At the HISS level, MoAl (space group Cm) shows a calculated band gap of 0.00 eV.

At the PBEsol+DMFT level, MnMoN2 (space group P6_3/mmc) (remark: not the ground state) shows a calculated band gap of 0.89 eV.